Simulation summary

Rh(cyclo[CCHCHCHCH])(cod) adsorbed on Rh(111), cod: 1,5-cyclooctadiene; rev-vdW-DF2; net Bader charge on the adsorbate: 0.02 e; work function change on adsorption (one adsorbate per 1.57 nm²): -1.25 eV; highest harmonic wavenumber of the adsorbate: 3095 cm-1
C2H5-precovered Mo(110) (3.6 C2H5 per nm²) with adsorbed MoOCl4, 1.12 nm² cell; rev-vdW-DF2 (remark: the layer rearranges into a higher form than its reference, and a lower one may exist; an adsorbed state may be short-lived; it may split as it lands); net Bader charge on the adsorbate: -2.33 e; work function change on adsorption: 1.36 eV; highest harmonic wavenumber of the adsorbate: 500 cm-1
MeNH2 adsorbed on bare C54-TiSi2(001), coverage 0.64 per nm², intact; r2SCAN+rVV10 (remark: the thin slab distorts; the surface is metastable, as it has a lower form); net Bader charge on the adsorbate: 0.02 e; work function change on adsorption: -0.52 eV
TaHCp2(NH) adsorbed on N-terminated ε-TaN(10-11); rev-vdW-DF2; net Bader charge on the adsorbate: -1.50 e; work function change on adsorption (one adsorbate per 1.96 nm²): -0.61 eV; highest harmonic wavenumber of the adsorbate: 3264 cm-1
HCHO/hydroxylated m-HfO2(-111), OH density 2.3 nm⁻² terminal and 2.3 nm⁻² bridging, coverage 0.76 per nm², intact; r2SCAN+rVV10 (remark: a bond of the surface opens); net Bader charge on the adsorbate: -0.14 e; vacuum level shift on adsorption: 0.06 eV
SiMe3F adsorbed on α-cristobalite SiO2(101) with 2.4 OSiMe3 and 2.4 OH per nm², coverage 0.61 per nm², intact; r2SCAN+rVV10 (remark: distant slab atoms move, so it may depend on the cell's size; one of several forms of this termination); net Bader charge on the adsorbate: 0.00 e; vacuum level shift on adsorption: -0.10 eV
CH2CNHCH2 adsorbate on Ru(0001); rev-vdW-DF2; net Bader charge on the adsorbate: -0.51 e; work function change on adsorption (one adsorbate per 1.02 nm²): -0.83 eV; highest harmonic wavenumber of the adsorbate: 3300 cm-1
HNMe2 adsorbed on bare α-MoO3(010), coverage 0.77 per nm², intact; r2SCAN+rVV10 (remark: the gap nearly closes, so it's sensitive to the cell and method); net Bader charge on the adsorbate: 0.35 e; vacuum level shift on adsorption: -0.83 eV; magnitude of the adsorbate's Hirshfeld spin moment: 0.33 μB
VOCl3 on hydroxylated α-Al2O3(0001) with 15.3 bridging OH per nm², coverage 0.73 per nm², intact; r2SCAN+rVV10; net Bader charge on the adsorbate: -0.03 e; vacuum level shift on adsorption: 0.04 eV
Ni(acac)2 adsorbed on Al/Ni-terminated NiAl(110) precovered with 12.2 Al per nm², 1.64 nm² cell, acac: acetylacetonate; rev-vdW-DF2 (remark: an adsorbed state may be short-lived); net Bader charge on the adsorbate: -4.86 e; work function change on adsorption: -0.71 eV; highest harmonic wavenumber of the adsorbate: 3063 cm-1
HBr on unpassivated TiN(100), coverage 0.86 per nm², intact; r2SCAN+rVV10 (remark: the program warned about an electronic state; at best metastable, as a reacted form is lower in r2SCAN+rVV10); net Bader charge on the adsorbate: -0.05 e; work function change on adsorption: -0.22 eV
ZrCp(NMe2)3 adsorbed on Si(100)-(2×1), with one H on each dimer atom, coverage 0.85 per nm², intact; r2SCAN+rVV10; net Bader charge on the adsorbate: 0.01 e; vacuum level shift on adsorption: -0.23 eV
CH3CH adsorbed on Co(0001); rev-vdW-DF2; net Bader charge on the adsorbate: -0.40 e; work function change on adsorption (one adsorbate per 0.85 nm²): -0.54 eV; highest harmonic wavenumber of the adsorbate: 3007 cm-1
CH2C adsorbed on Ir(111) precovered with 7.8 O per nm², 1.03 nm² cell; rev-vdW-DF2; net Bader charge on the adsorbate: -0.24 e; work function change on adsorption: -0.35 eV; highest harmonic wavenumber of the adsorbate: 3093 cm-1
CF2 adsorbed on the bare a-InGaZnO4 surface (a = amorphous), coverage 0.86 per nm², intact; r2SCAN+rVV10 (remark: one small patch, and a learned potential made the glass; at best metastable, as a reacted form is lower in r2SCAN+rVV10; a bond of the surface opens); net Bader charge on the adsorbate: 0.14 e; vacuum level shift on adsorption: 0.35 eV
HCl adsorbed on fluorinated MgO(111), with 13.1 bridging F per nm², coverage 1.09 per nm², intact; r2SCAN+rVV10; net Bader charge on the adsorbate: 0.00 e; vacuum level shift on adsorption: 0.41 eV
Ni(iPr-dad) adsorbed on Ni-terminated δ-Ni2Si(100) (axes b < a < c), iPr-dad: 1,4-diisopropyl-1,4-diazabutadiene; rev-vdW-DF2; net Bader charge on the adsorbate: -0.33 e; work function change on adsorption (one adsorbate per 1.57 nm²): -0.91 eV; highest harmonic wavenumber of the adsorbate: 3044 cm-1
MoN* on the Mo/N-terminated β-Mo2N(001) surface; rev-vdW-DF2; net Bader charge on the adsorbate: -0.57 e; work function change on adsorption (one adsorbate per 1.08 nm²): -0.10 eV; highest harmonic wavenumber of the adsorbate: 718 cm-1
ZrCl4/Si0.5Ge0.5(100) with OH bonded to the dimer Si and H bonded to the dimer Ge, alternating from side to side along the row, coverage 0.82 per nm², intact; r2SCAN+rVV10 (remark: one random arrangement of the alloy); net Bader charge on the adsorbate: -0.06 e; vacuum level shift on adsorption: 0.75 eV
Ru(acac)3 adsorbed on β-Si3N4(0001) with 6.0 F and 6.0 NH per nm², coverage 0.67 per nm², intact; r2SCAN+rVV10; net Bader charge on the adsorbate: 0.05 e; vacuum level shift on adsorption: -0.50 eV; magnitude of the adsorbate's Hirshfeld spin moment: 0.98 μB
EtCOOH adsorbed on bare CoSi2(111), ending in a Si-Co-Si trilayer, coverage 0.91 per nm², intact; r2SCAN+rVV10 (remark: at best metastable, as a reacted form is lower in r2SCAN+rVV10); net Bader charge on the adsorbate: -0.17 e; work function change on adsorption: -1.32 eV
MeCHO adsorbed on hydroxylated anatase TiO2(001), with 4.7 terminal OH per nm², coverage 0.78 per nm², intact; r2SCAN+rVV10 (remark: the real surface's reconstruction is left out; at best metastable, as a reacted form is lower in r2SCAN+rVV10); net Bader charge on the adsorbate: 0.06 e; vacuum level shift on adsorption: -0.73 eV
Al(dmap)Cl adsorbed on Al-terminated θ-CuAl2(001), dmap: 1-dimethylamino-2-propoxide; rev-vdW-DF2; net Bader charge on the adsorbate: -0.62 e; work function change on adsorption (one adsorbate per 1.46 nm²): -0.94 eV; highest harmonic wavenumber of the adsorbate: 3057 cm-1
NF3 on fluorinated monoclinic ZrO2(-111) with 18.0 F/nm², coverage 0.75 per nm², intact; r2SCAN+rVV10 (remark: the surface is metastable, as it has a lower form); net Bader charge on the adsorbate: 0.01 e; vacuum level shift on adsorption: -0.12 eV